DFT results

low quartz (O₂Si), P–H defect pair (P_Si–Hᵢ), charge +1, spin 1/2, about C1 symmetry, nucleus: Si with 4 O at 1.59 to 1.68 Å, 2.83 Å from the atom with the most spin by r²SCAN on HSE06 geometries (remark: this charge is never the stable one) => atomic spin population (Voronoi partitioning) 0.001 electrons
initially clean amorphous InGaZnO₄ with 12.0 O atoms per nm² replaced by S, lateral cell area of 1.16 nm² by r²SCAN+rVV10 (remark: a rebuilt layer, which a real surface needn't reach; one patch of a glass that a learned potential made; the slab may be too thin) => average Bader charge, before surface modification, on surface Zn atoms that receive 3 added S 1.30 e, mean net atomic charge (Bader) after modification, surface Zn with 3 added S neighbors 1.07 e, initial mean bond distance to back-bonded O neighbours, intact bonds, for surface Zn that takes up 3 added S 1.974 Å, mean Zn–O back-bond length after modification, intact back bonds of surface Zn bonded to 3 added S 1.985 Å